With PBEsol, we obtain for Au3Ge [Pmmn] (remark: doubtful: two programs disagree under PBEsol) an index of refraction at 193 nm of 1.416.

With PBEsol, we obtain for In2Ni4Au3 [C2/m] (+2% biaxial strain in the (001) plane, other dimensions held) a near-Fermi-level density of states (DOS, window half-width ≈ 0.2 eV) of 0.584 states/eV per atom, an E_strain of 13.23 meV/atom and a mean in-plane normal stress in the tension-positive convention of 6.816 GPa.

Calculations on Cd2Mg2CsAs3 [P4mm] with WC yield a hole conductivity effective mass (directional harmonic mean) of 0.345 m_0 and an E − E(P-4m2) of 15.81 meV/atom.

With PBEsol, we obtain for GaW3C2 [P63/mmc] an atomic volume of 12 Å^3/atom.

Calculations on TiMgO3 [P4mm] with PBE0 yield a computed minimum vertical band gap of 5.747 eV. In experiments on TiMgO3 (R-3), the band gap is 3.7 eV (298 K).

Calculations on In3NP2 [P3m1] (+1.6% biaxial strain in the (0001) plane) with PBEsol yield a computed electronic band gap of 0.0 eV.

With r²SCAN, we obtain for PtFe7 [I4/mmm] a compression modulus of 194 GPa.

Calculations on VHf3S8 [R-3m] with PBEsol+DMFT yield a largest paramagnetic-state d-shell local moment at long times of 1.002 μ_B, a largest equal-time local magnetic moment of any d shell of 1.897 μ_B and a mass enhancement factor of 1.839.

Calculations on Al3Se2 [R-3m] with MS1 yield a formation energy per atom of -0.3 eV atom⁻¹.

With PBEsol, we obtain for Zr3TaV8 [R3m] a computed electronic band gap of 0.0 eV.

With PET-OMat-S (machine-learned potential), we obtain for In2Si [Fm-3m] an elastic stiffness coefficient c11 of 53.47 GPa, an elastic stiffness coefficient c12 of 44.96 GPa and an elastic stiffness coefficient c44 of -5.32 GPa.

Calculations on CoBa2B2O6 [R-3m] (+3.6% biaxial strain in the (0001) plane) with r²SCAN yield a net magnetic moment μ of 0.3 μB per atom.